compound; symmetry; case; method; remark; result
amorphous In-Ga-Zn-O (In:Ga:Zn = 1:3:2); -; O atom (bonded to 1 In, 1 Ga and 1 Zn at 1.82 to 2.08 Å), defect-free, quenched sample 5; HSE06 on r2SCAN geometries; "such values missed their lab check; a learned potential made the glass"; ¹⁷O quadrupolar coupling constant C_Q 5.81 MHz
OH-terminated α-cristobalite SiO2(101) (single silanols, 4.9 OH/nm²); -; "reaction O-[C3H9Si]* + Ru(EtCp)2 → O-Ru(EtCp)* + [C3H9Si]EtCp (Ru(EtCp)2 = bis(ethylcyclopentadienyl)ruthenium) at a full inhibitor layer of (dimethylamino)trimethylsilane (bound by SiMe3(NMe2) + H* → SiC3H9* + C2H7N; 2.5 per nm²), less one molecule per cell,, 1.63 nm² cell"; ωB97M-V//r2SCAN+rVV10; "not checked against measurements; a higher saddle may lie on the way; from a constrained structure, not a true saddle"; "transition-state energy relative to the separated reactants 2.92 eV; activation barrier from the adsorbed state 3.85 eV"
hydroxylated α-Al2O3(0001) (15.3 bridging OH per nm²) with adsorbed HI; -; coverage 0.73 per nm², reacted: split into I (unbound) and H (on O), 1 I-H bond opened; HSE06-D3//r2SCAN+rVV10; "not checked against measurements; other products may be lower"; reactive adsorption energy E_ads vs. gas-phase adsorbate (more negative = stronger binding) -1.37 eV
interstitial O2 in a-InGaZnO4 (cooling rate 270 K/ps); -; mean over sites beside voids; DD-PBE0; "a learned potential made the glass; not checked against measurements, and a related check on crystals missed"; "transition level ε(0/2-) measured down from the CBM 0.99 eV; transition level ε(0/-) measured down from the CBM 1.19 eV; transition level ε(-/2-) measured down from the CBM 0.76 eV"
gas-phase reaction Ru(MeCp)(dmpd) + H2 → Ru(dmpd)H + MeCpH; -; dmpd: 2,4-dimethylpentadienyl; transition-state theory on r2SCAN-D4//PBE0-D3(BJ); "not checked against measurements; the saddle lies below the separated products; oxidative addition wasn't searched"; "log10(k_obs/s⁻¹) under pseudo-first-order conditions, 100 Pa co-reactant, 200 °C -20.5; log10(k_obs/s⁻¹) under pseudo-first-order conditions, 100 Pa co-reactant, 300 °C -15.1; log10(k_obs/s⁻¹) under pseudo-first-order conditions, 100 Pa co-reactant, 400 °C -11.4"
Ru segregant at the coincidence interface between Cu(111) and β-Si3N4(0001); -; one solute atom per 0.50 nm², matched at 9:1 surface cells, rotated by 0°, Si3N4 strained by -0.3% and -0.3%; DFT (r2SCAN); "not checked against measurements; an idealized interface, with no sites tried inside the Si3N4"; lowest segregation energy, referenced to a substitutional site in bulk Cu (negative values favour segregation) -0.43 eV
dissociation of adsorbed SiH(CH3)3 into adsorbed Si(CH3)3 and H on Si-precovered Ru(0001) (11.8 Si atoms per nm²); -; 1.02 nm² cell; harmonic transition-state theory on optB88-vdW//rev-vdW-DF2; "the same calculation in rev-vdW-DF2 missed its lab check on clean surfaces' barriers; the surface itself rearranges; the layer rearranges into a lower form than its reference; counts from the reactant's rearranged layer; may be too fast, as any rise to the separated fragments isn't counted"; "log10 k_fwd (s⁻¹) at 200 °C 8.6; log10 k_fwd (s⁻¹) at 300 °C 9.2; log10 k_fwd (s⁻¹) at 400 °C 9.5"
monoclinic hafnium oxide; #14; complex formed by a H interstitial and O-site S (H_i–S_O), charge -1, on the O site with 3 Hf at 2.04 to 2.14 Å, atom: Hf with 1 H at 1.91 Å, 6 O at 2.04 to 2.38 Å and 1 S at 2.38 Å, 1.9 Å from the defect; HSE06 ΔSCF on r2SCAN geometries; "such values missed their lab check, which had only other elements; the frozen core may make Hf's shifts 10 to 20% too large"; E_B(Hf 4f) − E_B(Hf 4f, perfect crystal) -1.06 eV
amorphous gallium zinc oxide with an atomic Ga:Zn ratio of 5:1; -; "Ga atom (bonded to 5 O; to 4 O without the defect; 3.53 Å from the defect) at an O vacancy holding two H (charge 0; as two H on metals; the missing O was bonded to 3 Ga; nearest metals Ga at 1.6 Å, Ga at 2.0 Å, Ga at 2.1 Å, Ga at 3.5 Å and Ga at 3.5 Å)"; LAK on r2SCAN geometries; "such values missed their lab check; a learned potential made the glass; the sign means little, as η is near 1"; ⁷¹Ga quadrupolar coupling constant C_Q 6.3 MHz
Re; P63/mmc; Ge on Re's site at the I2 stacking fault on (0001); RPBE on r2SCAN geometries; "not checked against measurements; the reference site may not be converged"; "ΔE_seg (site adjacent to the fault plane, nearest position, negative = segregation favored) 0.208 eV; segregation energy at the lowest-energy site near the fault (negative = bound) -0.008 eV"
Si(100)-(2×1), with one NH2 and one H on each dimer, and every NH2 on the same side of the row; -; "surface N atom (bonded to 2 H and Si, and to Mo of the adsorbate; 0.1 Å above the adsorbate-free surface's top heavy atom; one of 2 alike) beside reacted MoO2Cl2 (split into Cl2MoO (on N) and O (on Si)), coverage 0.85 per nm²"; r2SCAN on r2SCAN+rVV10 geometries; other products may be lower; "ground-state Bader charge of N -1.56 e; N Bader charge (core-hole state, incl. hole charge) -1.46 e; spread of initial-state N 1s binding-energy shifts over like sites (maximum minus minimum) 0.13 eV"
(110) surface of molybdenum with a 2×1 superstructure of oxygen in threefold hollows at half-monolayer coverage; -; "Cl atom (in C3H7Cl2Si; bonded to Si; one of 2 alike) of reacted Si(nPr)Cl3 (split into C3H7Cl2Si (on O) and Cl (on Mo)), coverage 0.89 per nm²"; r2SCAN ΔSCF on r2SCAN+rVV10 geometries; "not checked against measurements; other products may be lower"; "core-level Cl 2p3/2 binding-energy shift (relative to Cl bonded to Si in gaseous Si(nPr)Cl3, after adding the adsorbate-free surface's work function) -0.96 eV; initial-state part of the Cl 2p3/2 shift (relative to Cl bonded to Si in gaseous Si(nPr)Cl3, after adding the adsorbate-free surface's work function) 0.63 eV; final-state (screening) part of the Cl 2p3/2 shift (relative to Cl bonded to Si in gaseous Si(nPr)Cl3, after adding the adsorbate-free surface's work function) -1.59 eV"
iridium; #225; unsupported (111) film with a thickness of 1.78 nm, made, 8 atomic layers, with 7.8 F atoms/nm² adsorbed in an ordered layer on the top face, 300 K, current along [10-1]; RPBE on rescaled r2SCAN geometries; not checked against measurements; "ballistic conductance per width G/W at -0.2 eV relative to the Fermi level 34.6 G₀/nm; ballistic conductance per width G/W at -0.1 eV relative to the Fermi level 33.5 G₀/nm; ballistic conductance per width G/W at +0.1 eV relative to the Fermi level 32.4 G₀/nm; ballistic conductance per width G/W at +0.2 eV relative to the Fermi level 32.8 G₀/nm"
second transition state in the aqueous cleavage of the Si-O bond of SiH3-OSiH3 (a cluster model of hydrogen silsesquioxane) by HF2⁻; -; "3 further explicit waters, etchant at 1 mol/L, associative path; at this point: Si-O breaks and 2 H transfers"; ωB97M-V/SMD//B3LYP-D4; -; "Wiberg bond index (WBI) for the Si-O bond to the departing group 0.30; IAO partial charge of the central Si 1.05 e; net atomic charge of the leaving O from IAO population analysis -0.93 e"
bare W(110); -; "C atom (in C3H9Si; bonded to 3 H and Si, and to W of the surface; one of 2 alike) of reacted SiHMe3 (split into C3H9Si (on W) and H (on W)), coverage 0.88 per nm²"; RPBE ΔSCF on r2SCAN+rVV10 geometries; "its lab check passed, but had no case like this; other products may be lower"; E_B(C 1s) (E_F = 0, calibrated to one experimental line) 283.92 eV
am-Ga2O3; -; O atom (neighbours Ga at 1.82 Å (which has 4 O), Ga at 1.84 Å (5 O), Ga at 1.85 Å (4 O)), defect-free, quenched sample 1, 1 eV broadening, energy scale calibrated to ZnO's measured peak; LAK with a full core hole on r2SCAN geometries; "such values missed their lab check; a learned potential made the glass"; "oxygen K-edge photoabsorption onset (defined by σ reaching 0.25 Mb) 533.58 eV; centre of gravity of the oxygen K-edge X-ray absorption spectrum over 528–548 eV 539.24 eV; O K-edge XAS peak position (1st of 2 peaks) 537.5 eV; energy position of oxygen K-edge XANES peak 2 of 2 545.1 eV"
wurtzite-type AlN with zinc substituted on 25% and tin on 25% of the cation sites; -; stress-free, one quasi-random Al24Zn12Sn12N48 cell; hybrid DFT (HSE06); the same calculation in r2SCAN+rVV10 missed its lab check; thickness coupling coefficient kt² 5.3 %
magnesium oxide; #225; Mg-site Pb (Pb_Mg), in its lowest form at each charge; DFT (r2SCAN); "the supercell may bias an open shell's anisotropy; not checked against measurements"; "change in formation energy per unit tensile biaxial strain in the (001) plane for charge state +1 with the Fermi level at the valence band maximum -233 meV/%; ∂E_form/∂ε for [110] uniaxial loading with free lateral relaxation, tensile strain positive, charge +1, Fermi energy at the VBM -110 meV/%"
(0001) face of beta-Si3N4 carrying 6.0 NH2 and 6.0 NH groups per square nanometer; -; "etch step (*N)2(*NH)SnF + H2O(g) → (*N)2SnF(OH)···*NH2 (H2O adding across the Sn-N back bond (to *NH); Sn in place of the reacting Si atom), 1.50 nm² cell"; r2SCAN+rVV10; -; "equilibrium length of the product's new Sn-O bond 2.02 Å; equilibrium length of the product's new N-H bond 1.04 Å"
neutral N atom interacting with a neutral Pt atom in vacuum; -; lowest electronic state found, spin-unrestricted; scalar-relativistic CCSD(T); unlike r2SCAN's; net number of unpaired electrons at 0.4 Å 1